First-principles data

Co2NiAl4 (space group R3m)
functional: SevenNet-l3i5 (machine-learned potential)
VRH shear modulus G: 43.19 GPa
VRH-averaged elastic modulus E: 117.8 GPa
stiffness matrix element C11: 191.9 GPa
stiffness matrix element C12: 118.9 GPa
stiffness matrix element C13: 106.8 GPa
stiffness matrix element C33: 261.1 GPa

orthorhombic Br4NaTl3 (space group No. 65)
functional: WC
VRH shear modulus G: 7.88 GPa
VRH-averaged elastic modulus E: 21.00 GPa
Poisson's ratio (Voigt–Reuss–Hill average): 0.332

orthorhombic ordered IrAl0.5Ga0.5O4 (space group No. 44)
functional: MACE-MPA-0 (machine-learned potential)
VRH shear modulus G: 74.93 GPa
VRH-averaged elastic modulus E: 198.2 GPa
maximum zone-centre vibrational frequency of the computational cell: 656.9 cm^-1
ΔH_mix relative to IrGaO4 (I41md) and IrAlO4 (I41md): 0.892 meV per atom
Poisson's ratio (Voigt–Reuss–Hill average): 0.323
longitudinal wave velocity of the polycrystalline aggregate: 5.942 km/s

rhombohedral Ca2CuNi (space group No. 160)
functional: MACE-MPA-0 (machine-learned potential)
VRH shear modulus G: 12.27 GPa
VRH-averaged elastic modulus E: 31.51 GPa
stiffness matrix element C11: 64.97 GPa
stiffness matrix element C12: 27.53 GPa
stiffness matrix element C13: 8.71 GPa
stiffness matrix element C33: 27.15 GPa

tetragonal ordered ZrAuAl0.5Ga0.5 (space group No. 115)
functional: MACE-MPA-0 (machine-learned potential)
VRH shear modulus G: 39.78 GPa
VRH-averaged elastic modulus E: 106.2 GPa
ΔH_mix relative to ZrAuGa (F-43m) and ZrAuAl (F-43m): -0.937 meV per atom
Poisson's ratio (Voigt–Reuss–Hill average): 0.335
longitudinal wave velocity of the polycrystalline aggregate: 4.261 km/s
transverse wave speed cT in a polycrystalline solid: 2.123 km/s

orthorhombic CN2Ti3 (space group No. 63)
functional: MACE-MPA-0 (machine-learned potential)
VRH shear modulus G: 209.2 GPa
VRH-averaged elastic modulus E: 504.6 GPa
Poisson's ratio (Voigt–Reuss–Hill average): 0.206
longitudinal wave velocity of the polycrystalline aggregate: 10.39 km/s
transverse wave speed cT in a polycrystalline solid: 6.322 km/s
Debye temperature (elastic): 974.7 K

trigonal Ag2Al7 (space group No. 162)
functional: EAM (force field)
VRH shear modulus G: 27.49 GPa
VRH-averaged elastic modulus E: 75.19 GPa
stiffness matrix element C11: 134.2 GPa
stiffness matrix element C12: 76.89 GPa
stiffness matrix element C13: 72.35 GPa
stiffness matrix element C33: 138.7 GPa

monoclinic O6Pt2Sn (space group No. 12)
functional: SevenNet-l3i5+D3(BJ) (machine-learned potential)
VRH shear modulus G: 34.97 GPa
VRH-averaged elastic modulus E: 89.33 GPa
Poisson's ratio (Voigt–Reuss–Hill average): 0.277

cubic BNb2Ru6 (space group No. 225)
functional: PET-OMat-S (machine-learned potential)
VRH shear modulus G: 123.2 GPa
VRH-averaged elastic modulus E: 320.1 GPa
stiffness matrix element C11: 388.9 GPa
stiffness matrix element C12: 204.2 GPa
stiffness matrix element C44: 149.4 GPa
Poisson's ratio (Voigt–Reuss–Hill average): 0.299

tetragonal Mo2N3Ti2 (space group No. 139)
functional: SevenNet-l3i5 (machine-learned potential)
VRH shear modulus G: 83.68 GPa
VRH-averaged elastic modulus E: 221.9 GPa
stiffness matrix element C11: 403.6 GPa
stiffness matrix element C12: 120.9 GPa
stiffness matrix element C13: 104.9 GPa
stiffness matrix element C33: 441.6 GPa

monoclinic CoCr16Ni (space group No. 12)
functional: PET-OMat-S (machine-learned potential)
VRH shear modulus G: 74.91 GPa
VRH-averaged elastic modulus E: 200.4 GPa
maximum zone-centre vibrational frequency of the computational cell: 320.4 cm^-1
ΔH_mix relative to Cr8Co (I4/mmm) and Cr8Ni (I4/mmm): 0.786 meV per atom
Poisson's ratio (Voigt–Reuss–Hill average): 0.338
longitudinal wave velocity of the polycrystalline aggregate: 6.338 km/s

Pt8In (space group I4/mmm)
functional: SevenNet-0 (machine-learned potential)
VRH shear modulus G: 40.32 GPa
VRH-averaged elastic modulus E: 114.3 GPa
stiffness matrix element C11: 312.5 GPa
stiffness matrix element C12: 166.2 GPa
stiffness matrix element C13: 215.4 GPa
stiffness matrix element C33: 262.4 GPa